{"compound": "amorphous oxide with a metal composition of In:Ga:Zn = 3:1:2", "system": "16 O atoms (those within 4 Å of the defect) at an O vacancy holding two H (charge 0; as two H on metals; the missing O was bonded to 4 In; nearest metals In at 1.9 Å, In at 2.2 Å, In at 2.4 Å, In at 2.4 Å and Ga at 3.4 Å)", "method": "r²SCAN", "remark": "not checked against measurements; a learned potential made the glass", "mean initial-state O 1s binding-energy shift (relative to the same atoms without the defect) [eV]": 0.02}